Relaxed structures from a DFT study of the etch step COF2(g) → COF (on 1 O) + F (on 1 Ge) (COF2 breaking its C-F bond) on bare rutile GeO2(110)

They can include metastable forms, forms that only their symmetry keeps from distorting, and reference structures, such as a clean host or a free molecule. Many lattices were held, and may come from another functional. Learned potentials proposed many of the starting structures, and made any amorphous part.

A slab (1 C, 2 F, 48 Ge and 97 O atoms), relaxed in r2SCAN+rVV10 with the first 72 atoms held:
148
Lattice="10.6193 0 0 3.3333 10.0826 0 0 0 27.5" pbc="T T F"
O 6.471 0.84 6
O 8.796 2.521 6
O 11.121 4.201 6
O 2.828 5.881 6
O 5.153 7.562 6
O 7.478 9.242 6
Ge 5.308 0 7.066
Ge 7.633 1.681 7.066
Ge 9.959 3.361 7.066
Ge 12.284 5.041 7.066
Ge 3.99 6.722 7.066
Ge 6.316 8.402 7.066
O 8.778 0.096 7.162
O 4.163 1.584 7.163
O 11.103 1.776 7.162
O 6.489 3.264 7.163
O 2.809 3.457 7.162
O 8.814 4.944 7.163
O 5.135 5.137 7.162
O 11.139 6.625 7.163
O 7.46 6.818 7.162
O 2.846 8.305 7.163
O 9.786 8.498 7.162
O 5.171 9.986 7.163
Ge 10.618 0 7.459
Ge 2.324 1.68 7.459
Ge 4.649 3.361 7.459
Ge 6.975 5.041 7.459
Ge 9.3 6.722 7.459
Ge 11.626 8.402 7.459
O 6.47 0.84 8.44
O 8.796 2.52 8.44
O 11.121 4.2 8.44
O 2.827 5.881 8.44
O 5.153 7.561 8.44
O 7.478 9.242 8.44
O 10.617 0 9.256
O 2.323 1.68 9.256
O 4.649 3.361 9.256
O 6.974 5.041 9.256
O 9.299 6.722 9.256
O 11.625 8.402 9.256
Ge 6.47 0.84 10.282
Ge 8.795 2.52 10.282
Ge 11.121 4.2 10.282
Ge 2.827 5.881 10.282
Ge 5.152 7.561 10.282
Ge 7.478 9.242 10.282
O 8.347 0.692 10.391
O 4.593 0.988 10.39
O 10.672 2.372 10.391
O 6.918 2.668 10.39
O 2.378 4.053 10.391
O 9.244 4.349 10.39
O 4.704 5.733 10.391
O 11.569 6.029 10.39
O 7.029 7.413 10.391
O 3.275 7.71 10.39
O 9.355 9.094 10.391
O 5.601 9.39 10.39
Ge 1.161 0.84 10.512
Ge 3.486 2.52 10.512
Ge 5.811 4.201 10.512
Ge 8.137 5.881 10.512
Ge 10.462 7.562 10.512
Ge 12.788 9.242 10.512
O 10.617 -0.001 11.677
O 2.323 1.68 11.677
O 4.649 3.36 11.677
O 6.974 5.041 11.677
O 9.3 6.721 11.677
O 11.625 8.402 11.677
O 2.825 5.888 12.246
O 7.472 9.246 12.245
O 6.496 0.846 12.254
O 8.799 2.516 12.273
O 11.107 4.177 12.254
O 5.151 7.563 12.251
Ge 5.317 0.006 13.396
Ge 12.274 5.034 13.396
Ge 3.992 6.716 13.419
Ge 6.319 8.398 13.418
O 4.204 1.534 13.514
Ge 7.653 1.7 13.479
O 6.519 3.22 13.546
Ge 9.933 3.348 13.479
O 2.776 3.51 13.522
O 8.846 4.901 13.546
O 5.095 5.191 13.535
O 11.173 6.571 13.514
O 7.421 6.872 13.536
O 2.891 8.26 13.548
O 9.745 8.546 13.524
O 5.199 9.929 13.548
O 8.756 0.138 13.568
Ge 2.332 1.682 13.604
O 11.07 1.81 13.569
Ge 4.65 3.362 13.644
Ge 9.298 6.721 13.645
Ge 11.62 8.394 13.607
Ge 13.951 10.081 13.639
Ge 6.975 5.04 13.652
O 6.452 0.824 14.658
O 8.796 2.521 14.75
O 11.142 4.215 14.659
O 2.825 5.889 14.671
O 5.151 7.564 14.677
O 7.47 9.248 14.67
O 2.378 1.675 15.443
O 11.616 8.346 15.444
O 4.639 3.372 15.492
O 6.96 5.06 15.495
O 9.293 6.733 15.493
O 3.35 10.056 15.57
Ge 6.472 0.823 16.451
Ge 11.134 4.199 16.453
Ge 2.829 5.884 16.472
Ge 5.155 7.558 16.471
Ge 7.471 9.243 16.469
O 8.303 0.667 16.659
Ge 1.236 0.924 16.724
O 10.709 2.414 16.662
Ge 8.799 2.513 16.748
O 6.917 2.581 16.7
O 9.326 4.323 16.706
Ge 12.692 9.189 16.731
O 4.631 0.93 16.767
O 2.357 4.106 16.761
O 4.659 5.799 16.787
O 11.614 5.978 16.772
O 6.981 7.478 16.787
O 3.306 7.69 16.784
O 9.308 9.13 16.754
O 5.606 9.355 16.788
Ge 3.53 2.543 16.87
Ge 5.839 4.174 16.867
Ge 8.154 5.848 16.867
Ge 10.427 7.532 16.874
O 2.35 1.673 17.898
O 6.993 5.015 17.934
O 11.616 8.389 17.901
O 10.59 0.049 17.977
O 4.665 3.375 17.953
O 9.28 6.714 17.954
F 8.857 2.414 18.49
C 10.442 0.158 19.329
F 0.468 1.227 19.749
O 13.191 9.487 20.018

A slab (1 C, 2 F, 48 Ge and 97 O atoms), relaxed in r2SCAN+rVV10 with the first 72 atoms held:
148
Lattice="10.6193 0 0 3.3333 10.0826 0 0 0 27.5" pbc="T T F"
O 6.471 0.84 6
O 8.796 2.521 6
O 11.121 4.201 6
O 2.828 5.881 6
O 5.153 7.562 6
O 7.478 9.242 6
Ge 5.308 0 7.066
Ge 7.633 1.681 7.066
Ge 9.959 3.361 7.066
Ge 12.284 5.041 7.066
Ge 3.99 6.722 7.066
Ge 6.316 8.402 7.066
O 8.778 0.096 7.162
O 4.163 1.584 7.163
O 11.103 1.776 7.162
O 6.489 3.264 7.163
O 2.809 3.457 7.162
O 8.814 4.944 7.163
O 5.135 5.137 7.162
O 11.139 6.625 7.163
O 7.46 6.818 7.162
O 2.846 8.305 7.163
O 9.786 8.498 7.162
O 5.171 9.986 7.163
Ge 10.618 0 7.459
Ge 2.324 1.68 7.459
Ge 4.649 3.361 7.459
Ge 6.975 5.041 7.459
Ge 9.3 6.722 7.459
Ge 11.626 8.402 7.459
O 6.47 0.84 8.44
O 8.796 2.52 8.44
O 11.121 4.2 8.44
O 2.827 5.881 8.44
O 5.153 7.561 8.44
O 7.478 9.242 8.44
O 10.617 0 9.256
O 2.323 1.68 9.256
O 4.649 3.361 9.256
O 6.974 5.041 9.256
O 9.299 6.722 9.256
O 11.625 8.402 9.256
Ge 6.47 0.84 10.282
Ge 8.795 2.52 10.282
Ge 11.121 4.2 10.282
Ge 2.827 5.881 10.282
Ge 5.152 7.561 10.282
Ge 7.478 9.242 10.282
O 8.347 0.692 10.391
O 4.593 0.988 10.39
O 10.672 2.372 10.391
O 6.918 2.668 10.39
O 2.378 4.053 10.391
O 9.244 4.349 10.39
O 4.704 5.733 10.391
O 11.569 6.029 10.39
O 7.029 7.413 10.391
O 3.275 7.71 10.39
O 9.355 9.094 10.391
O 5.601 9.39 10.39
Ge 1.161 0.84 10.512
Ge 3.486 2.52 10.512
Ge 5.811 4.201 10.512
Ge 8.137 5.881 10.512
Ge 10.462 7.562 10.512
Ge 12.788 9.242 10.512
O 10.617 -0.001 11.677
O 2.323 1.68 11.677
O 4.649 3.36 11.677
O 6.974 5.041 11.677
O 9.3 6.721 11.677
O 11.625 8.402 11.677
O 11.123 4.199 12.248
O 5.153 7.558 12.246
O 7.489 9.244 12.248
O 6.472 0.837 12.26
O 8.79 2.511 12.25
O 2.829 5.878 12.25
Ge 5.316 0.006 13.438
Ge 7.625 1.674 13.437
Ge 9.956 3.358 13.405
Ge 1.666 5.038 13.416
Ge 3.992 6.719 13.415
Ge 6.318 8.403 13.401
O 8.742 0.142 13.549
O 4.199 1.534 13.538
O 11.066 1.828 13.537
O 6.525 3.215 13.538
O 2.772 3.508 13.541
O 8.852 4.892 13.527
O 5.098 5.189 13.54
O 11.179 6.571 13.531
O 7.424 6.867 13.539
O 2.884 8.25 13.53
O 5.208 9.934 13.526
Ge 2.324 1.678 13.644
Ge 4.651 3.358 13.648
Ge 6.976 5.039 13.645
Ge 9.301 6.717 13.642
Ge 11.628 8.398 13.642
O 9.753 8.546 13.551
Ge 3.334 10.08 13.637
O 6.468 0.85 14.708
O 8.802 2.533 14.664
O 11.121 4.204 14.674
O 2.827 5.882 14.676
O 5.15 7.563 14.671
O 7.461 9.239 14.657
O 2.321 1.677 15.491
O 4.65 3.362 15.495
O 6.98 5.036 15.493
O 9.313 6.69 15.487
O 11.65 8.372 15.494
O 3.351 10.067 15.482
Ge 7.477 9.234 16.448
Ge 8.804 2.522 16.454
Ge 11.127 4.202 16.47
Ge 2.833 5.874 16.471
Ge 5.153 7.557 16.467
Ge 6.474 0.831 16.564
O 8.343 0.741 16.7
O 4.616 0.919 16.74
O 9.311 9.109 16.66
O 10.642 2.422 16.765
O 6.979 2.622 16.771
O 2.345 4.101 16.774
O 9.291 4.297 16.783
O 4.67 5.781 16.774
O 11.615 5.983 16.794
O 6.993 7.457 16.758
Ge 10.456 7.562 16.842
O 3.309 7.652 16.787
Ge 12.799 9.246 16.83
O 5.639 9.33 16.772
Ge 1.169 0.838 16.861
Ge 3.496 2.505 16.864
Ge 5.824 4.19 16.864
Ge 8.141 5.878 16.866
O 2.324 1.679 17.941
O 4.664 3.341 17.938
O 6.978 5.041 17.943
O 9.302 6.734 17.938
O 11.59 8.464 17.935
O 3.335 10.075 17.928
O 6.421 0.564 18.728
C 7.267 0.19 19.492
F 8.454 0.691 19.594
F 10.382 9.412 20.427

A slab (1 C, 2 F, 48 Ge and 97 O atoms), relaxed in r2SCAN+rVV10 with the first 72 atoms held:
148
Lattice="10.6193 0 0 3.3333 10.0826 0 0 0 27.5" pbc="T T F"
O 6.471 0.84 6
O 8.796 2.521 6
O 11.121 4.201 6
O 2.828 5.881 6
O 5.153 7.562 6
O 7.478 9.242 6
Ge 5.308 0 7.066
Ge 7.633 1.681 7.066
Ge 9.959 3.361 7.066
Ge 12.284 5.041 7.066
Ge 3.99 6.722 7.066
Ge 6.316 8.402 7.066
O 8.778 0.096 7.162
O 4.163 1.584 7.163
O 11.103 1.776 7.162
O 6.489 3.264 7.163
O 2.809 3.457 7.162
O 8.814 4.944 7.163
O 5.135 5.137 7.162
O 11.139 6.625 7.163
O 7.46 6.818 7.162
O 2.846 8.305 7.163
O 9.786 8.498 7.162
O 5.171 9.986 7.163
Ge 10.618 0 7.459
Ge 2.324 1.68 7.459
Ge 4.649 3.361 7.459
Ge 6.975 5.041 7.459
Ge 9.3 6.722 7.459
Ge 11.626 8.402 7.459
O 6.47 0.84 8.44
O 8.796 2.52 8.44
O 11.121 4.2 8.44
O 2.827 5.881 8.44
O 5.153 7.561 8.44
O 7.478 9.242 8.44
O 10.617 0 9.256
O 2.323 1.68 9.256
O 4.649 3.361 9.256
O 6.974 5.041 9.256
O 9.299 6.722 9.256
O 11.625 8.402 9.256
Ge 6.47 0.84 10.282
Ge 8.795 2.52 10.282
Ge 11.121 4.2 10.282
Ge 2.827 5.881 10.282
Ge 5.152 7.561 10.282
Ge 7.478 9.242 10.282
O 8.347 0.692 10.391
O 4.593 0.988 10.39
O 10.672 2.372 10.391
O 6.918 2.668 10.39
O 2.378 4.053 10.391
O 9.244 4.349 10.39
O 4.704 5.733 10.391
O 11.569 6.029 10.39
O 7.029 7.413 10.391
O 3.275 7.71 10.39
O 9.355 9.094 10.391
O 5.601 9.39 10.39
Ge 1.161 0.84 10.512
Ge 3.486 2.52 10.512
Ge 5.811 4.201 10.512
Ge 8.137 5.881 10.512
Ge 10.462 7.562 10.512
Ge 12.788 9.242 10.512
O 10.617 -0.001 11.677
O 2.323 1.68 11.677
O 4.649 3.36 11.677
O 6.974 5.041 11.677
O 9.3 6.721 11.677
O 11.625 8.402 11.677
O 8.788 2.515 12.249
O 11.122 4.201 12.246
O 2.827 5.881 12.25
O 5.152 7.561 12.247
O 7.485 9.247 12.249
O 6.47 0.839 12.259
Ge 5.314 0.005 13.436
Ge 7.624 1.674 13.434
Ge 9.956 3.36 13.403
Ge 12.284 5.041 13.416
Ge 3.99 6.722 13.416
Ge 6.317 8.404 13.405
O 8.742 0.145 13.544
O 4.198 1.535 13.542
O 11.065 1.828 13.534
O 6.524 3.215 13.542
O 2.771 3.51 13.536
O 8.851 4.893 13.532
O 5.097 5.19 13.536
O 11.177 6.572 13.534
O 7.423 6.869 13.535
O 2.883 8.253 13.534
O 9.75 8.547 13.545
O 5.207 9.935 13.532
Ge -0.001 -0.001 13.642
Ge 2.322 1.68 13.645
Ge 4.648 3.361 13.646
Ge 6.974 5.042 13.644
Ge 9.299 6.72 13.645
Ge 11.625 8.4 13.645
O 6.469 0.844 14.705
O 8.803 2.53 14.661
O 11.121 4.202 14.672
O 2.827 5.882 14.676
O 5.151 7.562 14.672
O 7.466 9.236 14.663
O 2.314 1.685 15.492
O 4.643 3.37 15.493
O 6.974 5.047 15.492
O 9.304 6.708 15.492
O 11.637 8.386 15.492
O 3.343 10.075 15.489
Ge 8.802 2.525 16.449
Ge 11.124 4.205 16.468
Ge 2.828 5.881 16.472
Ge 5.151 7.56 16.469
Ge 7.473 9.239 16.455
Ge 6.469 0.838 16.554
O 8.332 0.748 16.717
O 4.609 0.928 16.73
O 6.973 2.632 16.746
O 9.305 9.124 16.715
O 10.638 2.427 16.769
O 2.344 4.105 16.777
O 9.286 4.3 16.773
O 4.667 5.783 16.777
O 11.609 5.983 16.782
O 6.989 7.462 16.768
O 3.311 7.658 16.78
Ge 12.789 9.248 16.844
O 5.634 9.335 16.773
Ge 1.162 0.841 16.865
Ge 3.491 2.511 16.861
Ge 5.818 4.198 16.854
Ge 8.139 5.882 16.867
Ge 10.455 7.569 16.86
O 10.609 0.004 17.937
O 2.323 1.682 17.942
O 4.668 3.339 17.937
O 6.976 5.037 17.941
O 9.301 6.725 17.942
O 11.607 8.44 17.936
O 6.391 0.736 18.761
F 8.24 1.784 19.399
C 7.165 1.084 19.598
F 7.032 0.819 20.853
